r2SCAN run on Zr0.233Y0.767Si (Cmcm), random alloy finished: mixing energy = 38.1 meV/atom, interaction parameter = 0.426 eV per shared site, density = 4.72 g/cm³, volume above Vegard's law = -0.3 %
r2SCAN with HSE06 band edges run on B-Ta2O5 (C2/c), Zr on Ta's site finished: zero phonon line (electron capture at charge 0) = 3.86 eV, relaxation energy (electron capture at charge 0) = 1.20 eV, mean phonon energy (electron capture at charge 0) = 54 meV, lower bound on the Huang Rhys factor (electron capture at charge 0) = 22.1, classical barrier to nonradiative capture (electron capture at charge 0) = 1.48 eV, emission peak if radiative (electron capture at charge 0) = 2.66 eV
r2SCAN run on CoSn-type NiIn(101̄1) slab, In-terminated, with NiIn beneath and, on the other side, terminated by 2 Ni, with In beneath finished: mean surface energy = 1.45 J/m², mean tensile surface stress averaged over directions = 1.0 N/m
r2SCAN+rVV10 with HSE06 band edges run on TeSe (P1), Cl substitutional on Se (Cl_Se), site 1a at 0.5 0.23 0.68 (remark: further charges may be stable) finished: transition level above valence band (+1/0) = 0.65 eV, transition level below conduction band (+1/0) = 0.37 eV
r2SCAN run on Hf₀.₉Zr₀.₁O₂ (P2₁/c), random mixed crystal finished: mean nearest neighbour distances (Zr–O) = 2.16 Å, mean nearest neighbour distances (Hf–O) = 2.15 Å
HSE06 run on AgCuCdGeSe₄(001) slab (I4̄), terminated by a half layer of AgCu, with 2 Se beneath, from the bulk band edges finished: electron affinity = 4.42 eV
r2SCAN with HSE06 band edges run on AgMgGaF₆ (P3̄1c), H interstitial (Hᵢ) finished: transition level above valence band (+1/-1) = 3.13 eV, transition level below conduction band (+1/-1) = 1.43 eV
r2SCAN+rVV10 run on BiSn₃Se₆(100) slab (P2₁/m), Sn-terminated, with Se (out of SnSe), Se, Bi and Se beneath and, on the other side, Sn-terminated, with Se, Se, Sn (out of SnSe), Se and Sn beneath finished: mean surface energy = 0.33 J/m², mean tensile surface stress averaged over directions = 0.5 N/m
r2SCAN+rVV10 run on GeSe0.75Te0.25 (Pnma), random alloy finished: volume = 25.0 Å³/atom
r2SCAN+rVV10 run on Ti₂PoSe₆ (C2/m) finished: energy above hull = 28 meV/atom, cohesive energy = 4.03 eV/atom, density = 5.67 g/cm³, formation energy with spin-orbit coupling = -0.823 eV/atom
DD-RSH-CAM run on CaAl4O7 (C2/c), Li on Ca's site finished: transition level above valence band (0/-1) = 2.51 eV, transition level below conduction band (0/-1) = 5.77 eV
HSE06 run on bixbyite indium oxide, F-C pair (Fᵢ–C_O) (remark: C_O–F_i(+3) can rearrange into a lower defect; C_O–F_i(+3) may not be converged; the host may rearrange around C_O(+4); F_i can rearrange into a lower defect) finished: binding energy (positive if they attract) (C_O(+4) + F_i(-1) → C_O–F_i(+3)) = 1.27 eV
r2SCAN with HSE06 band edges run on beta-silicon carbide, Pd interstitial (Pdᵢ), in the growth that favours it most (remark: further charges may be stable) finished: formation energy with Fermi level in mid gap = 8.51 eV
HSE06 run on GeS0.375Se0.625 (Pnma), random alloy finished: calculated band gap = 1.47 eV
PBE0 run on monoclinic hafnium oxide (P2₁/c), S-Nb pair (S_O–Nb_Hf) (remark: a level of Nb_Hf–S_O may be missing) finished: transition level above valence band (+5/+3) = 1.67 eV, transition level above valence band (+3/+1) = 2.14 eV, transition level above valence band (+1/0) = 4.02 eV, transition level above valence band (0/-1) = 4.66 eV
r2SCAN with HSE06 band edges run on chalcopyrite magnesium silicon phosphide (I4̄2d), Si-on-Mg antisite defect (Si_Mg) (remark: further charges may be stable) finished: zero phonon line (hole capture at charge +1) = 1.27 eV, relaxation energy (hole capture at charge +1) = 0.36 eV, mean phonon energy (hole capture at charge +1) = 36 meV, lower bound on the Huang Rhys factor (hole capture at charge +1) = 9.8, classical barrier to nonradiative capture (hole capture at charge +1) = 0.59 eV, emission peak if radiative (hole capture at charge +1) = 0.91 eV